{"formula": "baddeleyite-type HfO2", "case": "point defect Se_O, charge +1, spin 1/2, on the O site with 3 Hf at a mean 2.08 Å, about C1 symmetry, nucleus: Hf with 6 O at 2.04 to 2.27 Å and 1 Se at 2.52 Å, 2.52 Å from the atom with the most spin", "xc": "PBEsol on HSE06 geometries", "remark": "this charge is never the stable one", "net spin on the atom (in its Voronoi cell) [electrons]": 0.031}
{"formula": "monoclinic ZrO2", "sg": "#14", "case": "Ta_Zr-La_Zr pair, charge -1, spin 1/2, about C1 symmetry, nucleus: O with 1 Ta at 2.14 Å and 3 Zr at 2.17 to 2.26 Å, 2.14 Å from the atom with the most spin", "xc": "HSE06", "isotropic ¹⁷O hyperfine coupling a [MHz]": 1.25, "axial ¹⁷O hyperfine coupling b (A∥ = a + 2b) [MHz]": -3.35, "quadrupole coupling eQVzz/h of ¹⁷O [MHz]": -1.07, "field-gradient asymmetry η": 0.87, "net spin on the atom (in its Voronoi cell) [electrons]": 0.034, "net p spin on the atom (in its PAW sphere) [electrons]": 0.006}
{"formula": "Si", "case": "Mn_i-Au_Si pair, charge -1, spin 5/2, about C3v symmetry, nucleus: Si with 4 Si at 2.36 Å, 4.51 Å from the atom with the most spin, mean of 3 alike", "xc": "DD-PBE0 on HSE06 geometries", "remark": "sensitive to the k-mesh; the isotropic part lacks core polarization", "isotropic ²⁹Si hyperfine coupling a [MHz]": -2.32, "axial ²⁹Si hyperfine coupling b (A∥ = a + 2b) [MHz]": -0.20}
{"formula": "Ge(110) surface with each topmost Ge atom bonded to one H atom", "case": "etch step (*Ge)(*GeH)2Ge(CH3) + HCl(g) → (*Ge)(*GeH)GeCl(CH3) + *GeH2 (HCl breaking the Ge-Ge chain bond), 1.36 nm² cell", "xc": "transition-state theory on rev-vdW-DF2//r²SCAN+rVV10", "remark": "r2SCAN+rVV10 missed its lab check on barriers; a lower path may exist", "log10 of the rate of crossing the barrier in s⁻¹ (from the gas at 1 Torr, per free site, 25 °C)": -22.5, "log10 of the rate of crossing the barrier in s⁻¹ (from the gas at 1 Torr, per free site, 250 °C)": -11.3, "log10 of the rate of crossing the barrier in s⁻¹ (from the gas at 1 Torr, per free site, 600 °C)": -5.2, "log10 of the rate constant of crossing the barrier in s⁻¹ (from the adsorbed state, 25 °C)": -15.9, "log10 of the rate constant of crossing the barrier in s⁻¹ (from the adsorbed state, 250 °C)": -3.8}
{"formula": "uncoated TiN(100) substrate", "case": "ordered monolayer of the carboxylic acid C7HF5O2 (R-COOH → RCOO* + ½ H2, R = pentafluorophenyl), 3.74 molecules per nm², 2 per cell", "xc": "rev-vdW-DF2", "remark": "this kind of calculation missed its lab check; such changes were mostly too negative", "change in work function on coating [eV]": 1.70}
{"formula": "gaseous SnI3", "case": "name: tin triiodide", "xc": "binary-encounter-Bethe (BEB) theory on G0W0 levels//ωB97X-D3(BJ)", "remark": "this method missed its lab check", "peak total electron-impact ionization cross section [Å²]": 21.2}
{"formula": "zinc-blende GaP", "sg": "F-43m", "case": "Rh on Ga's site, net spin 1 μB at charge +1 and 0 μB at charge 0", "xc": "HSE06", "remark": "the spin is unsure; a lower electronic state was found; such values missed their lab check", "relaxation energy (charge +1, from the geometry of charge 0) [eV]": 0.26, "Huang Rhys factor (charge +1, from the geometry of charge 0)": 26, "effective phonon energy (charge +1, along the +1/0 configuration coordinate) [meV]": 10, "relaxation energy (charge 0, from the geometry of charge +1) [eV]": 0.28, "Huang Rhys factor (charge 0, from the geometry of charge +1)": 18, "effective phonon energy (charge 0, along the +1/0 configuration coordinate) [meV]": 14}
{"formula": "4H-SiC", "sg": "#186", "case": "defect pair of vanadium substituting for Si and F substituting for C, 4H polytype, charge +2, spin 1, on the hexagonal site of C and the quasi-cubic site of Si, about C1 symmetry, nucleus: F with 1 Si at 1.86 Å and 1 V at 2.06 Å, part of the defect, 2.06 Å from the atom with the most spin", "xc": "PBEsol on HSE06 geometries", "net spin on the atom (in its Voronoi cell) [electrons]": 0.064}
{"formula": "α-Al2O3(0001) bearing 15.3 bridging OH per nm² (hydroxylated)", "case": "reaction O-H* + SiF4 → O-SiF3* + HF (first ligand exchange), 1.37 nm² cell", "xc": "r²SCAN+rVV10", "highest occupied level of the slab (before the step, relative to vacuum) [eV]": -5.57, "lowest unoccupied level of the slab (before the step, relative to vacuum) [eV]": -0.60, "highest occupied level of the slab (after the step, with any gaseous product gone, relative to vacuum) [eV]": -6.25, "lowest unoccupied level of the slab (after the step, with any gaseous product gone, relative to vacuum) [eV]": -0.92}
{"formula": "zinc-blende GaAs", "sg": "F-43m", "case": "Sn on As's site, charge +1, 2 unpaired electrons, no free-carrier scattering, 1e20 defects/cm³", "xc": "PBEsol (partly with r²SCAN force constants) + T-matrix and Boltzmann transport", "remark": "the same calculation in r2SCAN missed its lab check on dopants that give free carriers; the defect's scattering is probably a little low; leaves out scattering by the defect's spin or reorientation; rough, as its electronic state depends on the k-points", "reduction of the lattice thermal conductivity at 300 K [%]": 40, "added thermal resistivity at 300 K [m K/kW]": 19}
{"formula": "bare (010) β-Ga2O3", "case": "surface Ga atom (bonded to 3 O, and to S of the adsorbate; 0.1 Å below the adsorbate-free surface's top heavy atom) beside intact adsorbed EtSH, coverage 0.73 per nm²", "xc": "r²SCAN ΔSCF on r²SCAN+rVV10 geometries", "remark": "its lab check passed, but had no case like this; the surface is metastable, as it has a lower form; at best metastable, as a reacted form is lower", "core-level Ga 2p3/2 binding-energy shift (relative to the substrate's own line) [eV]": -0.17, "initial-state part of the Ga 2p3/2 shift (relative to the substrate's own line) [eV]": 0.03, "final-state (screening) part of the Ga 2p3/2 shift (relative to the substrate's own line) [eV]": -0.20}
{"formula": "a single Mg adatom on Ti(0001)", "xc": "RPBE", "remark": "the same calculation in r2SCAN+rVV10 missed its lab check on barriers", "hopping diffusion barrier in the easiest direction [eV]": 0.061}